Calculated properties

We ran r2SCAN with semicore states on a Ga atom (bonded to 5 O at 1.88 to 2.18 Å) in amorphous Ga-Zn mixed oxide with a molar Ga-to-Zn ratio of 1:1 (defect-free, melt-quenched sample 3) (remark: such values missed their lab check; a learned potential made the glass) and found that its quadrupole interaction constant C_Q of the ⁷¹Ga nucleus is 33.9 MHz. When Ta(i) diffusion in RhSi in Pnma (b is the shortest and c the longest lattice vector) is calculated with PBEsol on r2SCAN geometries (remark: not checked against measurements), the migration energy along [010] is 1.39 eV, the migration energy for three-dimensional diffusion is 1.76 eV, the highest saddle-point energy along the Ta diffusion path relative to bulk Ta is 5.33 eV, the true interstitial energy above the ground-state configuration on a host lattice site is 0.67 eV and the diffusion barrier between interstitial sites, excluding paths that rest on a host atom's site is 0.72 eV. We ran r2SCAN+rVV10 on a bilayer of α-In2Se3-type Al2Te3 (fourfold side down) in AbBcA BcCaB stacking (sites lettered from the bottom, anions in capitals) (remark: not checked against measurements; rough, as the gap is nearly or fully closed) and found that its top of the valence band at 0.26 of the distance from Γ to M referred to the vacuum level above is -5.854 eV, its layer 1 contribution to the VBM (layers counted from the bottom) is 0.00 %, its layer 2 contribution to the VBM (layers counted from the bottom) is 100 %, its conduction band edge at a fraction 0.96 of the Γ→M path, referenced to the vacuum level above the slab is -5.798 eV, its layer-projected weight of the conduction band minimum (CBM) on layer 1 from the bottom is 97 % and its layer-projected weight of the conduction band minimum (CBM) on layer 2 from the bottom is 3 %. We ran r2SCAN+rVV10 on the etch step (*Si)3SiH + OH(g) → (*Si)3Si• + H2O(g) (OH• taking H) on slab of Si(111) whose top-layer atoms are each capped with one H (periodic slab with a lateral area of 1.15 nm²) (remark: this method missed its lab check on barriers; a lower path may exist; no saddle was found; semilocal DFT tends to lower or remove radicals' barriers) and found that its ΔE‡ relative to the initial state of the path is 0.00 eV and its overall E_a (max. rise from any state to a later one, incl. desorption) is 0.14 eV. We ran r2SCAN with HSE06 band edges on Nb on Al's site in YAl3N4 in Cm (an ordered alloy, on the 2a site with 4 N neighbours at a mean 1.95 Å) (remark: such peaks were too low in GaN) and found that its photoluminescence peak energy for radiative recombination of a valence-band hole with the defect in charge state +1 is 1.73 eV. We ran RPBE//r2SCAN+rVV10 on the etch reaction 1/2 Y2O3(s) + 3 HCl(g) + 2 NH3(g) → YCl3(NH3)2(g) + 1.5 H2O(g) of bulk solid phase of Y2O3 in Ia-3 (remark: only r2SCAN+rVV10 has a lab check's verdict) and found that its energy of the overall reaction per atom removed is -1.94 eV. We ran r2SCAN+rVV10 on the reaction O-H* + SnI4 → O-SnI3* + HI (first ligand exchange) on α-cristobalite SiO2(101) slab with 4.9 single Si–OH groups per square nanometer of surface (periodic cell with a 1.63 nm² cross section) (remark: this method missed its lab check on barriers) and found that its activation energy from the adsorbed state is 1.14 eV, its energy of the activated complex with the isolated reactants taken as zero is 0.44 eV, its E(TS) − E(adsorbed products) is 0.37 eV and its overall E_a (max. rise from any state to a later state, incl. desorption) is 1.15 eV. When oxygen grain boundary diffusion in fcc iridium at the Σ9 (114)[1-10] symmetric tilt GB is calculated with PBEsol (remark: the same calculation in r2SCAN missed its lab check), the energy of the segregated solute minus that at its most stable site in bulk Ir is -1.56 eV.